Calculated properties

formula & system & theory & remark & (0/-1) charge transition level above the a-Y$_2$O$_3$ VBM [eV] \\
\hline
interstitial H atom in the vicinity of the a-Y$_2$O$_3$/a-SiO$_2$ interface & d = 1.3 Å from interface 1 into a-SiO$_2$, bonding: 1 O (q = +1), 1 Si (q = -1) & TASK & one site in one model; one charge is only metastable; includes a wider rearrangement of the stack; not converged with the cell's size; the same calculation in HSE06 missed its lab check & -0.21 \\